Calculated properties

r2SCAN meta-GGA run on InTiS2 (space group R-3m, No. 166) finished: EFG V_zz (In) = 7.71 ×10²¹ V/m², indium electric field gradient (EFG) asymmetry parameter = 0.01, size of the In NMR quadrupolar coupling C_Q = 144 MHz, max. NQR freq. (In) = 24.0 MHz, EFG V_zz (Ti) = -2.15 ×10²¹ V/m², titanium electric field gradient (EFG) asymmetry parameter = 0.00
r2SCAN meta-GGA run on Y2MgIn (space group P4/mmm, No. 123) finished: formation enthalpy = -0.41 eV/atom
r2SCAN shifted to the HSE06 gap+SOC run on Rb2Pb3Br8 (space group C2/m, No. 12) finished: photon energy hν at the 1 per micron onset of direct absorption = 3.52 eV, theoretical absorption edge offset above E_g = 0.16 eV, photon energy hν at the 10 per micron onset of direct absorption = 3.76 eV, α at 589 nm (direct transitions only) = 0.00 per μm, ideal solar cell efficiency η (thickness L = 0.5 μm, direct absorption) = 1.2 %
r2SCAN meta-GGA run on RbNa2BO3 (space group Pmmn, No. 59) finished: stiffness coefficient c44 = 18.0 GPa, stiffness coefficient c55 = 14.2 GPa, stiffness coefficient c66 = 10.0 GPa
r2SCAN+rVV10 run on C13H13N3O5 (space group P-1, No. 2) finished: V/N = 9.2 A^3/atom
r2SCAN meta-GGA run on LaMg3Ir2 (space group C2/m, No. 12) finished: shortest Ir–Ir bond length = 2.50 Å, minimum magnesium–iridium bond distance d_min = 2.64 Å, minimum lanthanum–iridium bond distance d_min = 3.03 Å
r2SCAN meta-GGA run on Sc3CSb (space group Cmmm, No. 65) finished: EFG V_zz (C) = -0.43 ×10²¹ V/m², carbon electric field gradient (EFG) asymmetry parameter = 0.23, EFG V_zz (Sb) = 2.16 ×10²¹ V/m², antimony electric field gradient (EFG) asymmetry parameter = 0.59, size of the Sb NMR quadrupolar coupling C_Q = 28.4 MHz, max. NQR freq. (Sb) = 8.03 MHz
r2SCAN+U run on TbFe3(BO3)4 (space group P3_121, No. 152) finished: net non-4f magnetic moment = 0.00 μB per formula unit
r2SCAN meta-GGA run on Sc5CO5 (space group C2/m) finished: EFG V_zz (C) = -0.25 ×10²¹ V/m², carbon electric field gradient (EFG) asymmetry parameter = 0.56
r2SCAN+rVV10 run on Ba2LaYS4 (space group P2/m, No. 10) finished: worst-axis ρ_0λ = 21.7 ×10⁻¹⁶ Ω m²
r2SCAN+rVV10 run on C10H10LiNO3 (space group C2, No. 5) finished: hole density-of-states effective mass = 5.3 m_0, valence band effective density of states N_v at 300 K = 3e+20 per cm³, valence-band separation E_v1 − E_v2 = 0.09 eV
r2SCAN meta-GGA run on La2Pd3CuGe4 (space group P-4m2, No. 115) finished: V/N = 19.2 A^3/atom
r2SCAN meta-GGA run on Mn2CuGe2 (space group Pmma, No. 51) finished: formation enthalpy = -0.08 eV/atom
r2SCAN meta-GGA run on SrGeS2 (space group Pmc21) finished: electron m* (∥ b) = 0.30 m_0, conduction-band effective mass along a = 0.50 m_0, electron mass parallel to the c-axis = 0.52 m_0
r2SCAN meta-GGA run on La2PdP2 (space group P6_3/mmc, No. 194) finished: G = 44.2 GPa, elastic modulus (E) = 115 GPa, lateral contraction ratio ν = 0.30, mass density = 6.21 g/cm3, bulk modulus of elasticity = 93.4 GPa, A^U = 0.06
r2SCAN+U run on Rb2V3O8 (space group P4bm, No. 100) finished: net spin moment = 0.08 μB/atom
r2SCAN meta-GGA run on Pd2RhTe4 (space group C2/m, No. 12) finished: EFG V_zz (Pd) = 1.44 ×10²¹ V/m², palladium electric field gradient (EFG) asymmetry parameter = 0.14, size of the Pd NMR quadrupolar coupling C_Q = 23.0 MHz, max. NQR freq. (Pd) = 6.87 MHz, EFG V_zz (Rh) = -1.85 ×10²¹ V/m², rhodium electric field gradient (EFG) asymmetry parameter = 0.80
r2SCAN meta-GGA run on SrCa8Ag2 (space group C2/m, No. 12) finished: minimum calcium–silver bond distance d_min = 3.02 Å, minimum strontium–calcium bond distance d_min = 3.82 Å
r2SCAN meta-GGA run on Ca4Ni2RhC5 (space group C2/m) finished: ε_2 at 3 eV excluding the intraband (Drude) term = 7.7, ε_2 at 5 eV excluding the intraband (Drude) term = 3.9
r2SCAN meta-GGA run on Ta3NiRu2 (space group Cmmm, No. 65) finished: V/N = 15.2 A^3/atom
r2SCAN meta-GGA run on Rh4B3 (space group R-3m) finished: ε_2 at 0.5 eV excluding the intraband (Drude) term = 57, ε_2 at 0.75 eV excluding the intraband (Drude) term = 21, ε_2 at 1 eV excluding the intraband (Drude) term = 25, ε_2 at 1.25 eV excluding the intraband (Drude) term = 28, ε_2 at 1.5 eV excluding the intraband (Drude) term = 25, ε_2 at 2 eV excluding the intraband (Drude) term = 17
r2SCAN meta-GGA run on TmCd3 (space group Cmcm, No. 63) finished: 5d orbital population per Tm atom (occupied states) = 2.8, occupied Tm 5d band center relative to the Fermi level = -1.75 eV, 4d orbital population per Cd atom (occupied states) = 10, occupied Cd 4d band center relative to the Fermi level = -9.16 eV
r2SCAN meta-GGA run on Ba2Pd4AuIn3 (space group P-4m2, No. 115) finished: reflectance at a wavelength of 450 nm = 46 %, reflectance at a wavelength of 550 nm = 52 %, reflectance at a wavelength of 633 nm = 64 %, reflectance at a wavelength of 650 nm = 63 %
r2SCAN meta-GGA run on SrNi2Al5 (space group Immm, No. 71) finished: EFG V_zz (Sr) = 6.09 ×10²¹ V/m², strontium electric field gradient (EFG) asymmetry parameter = 0.20, size of the Sr NMR quadrupolar coupling C_Q = 44.9 MHz, max. NQR freq. (Sr) = 7.46 MHz, EFG V_zz (Ni) = 1.18 ×10²¹ V/m², nickel electric field gradient (EFG) asymmetry parameter = 0.62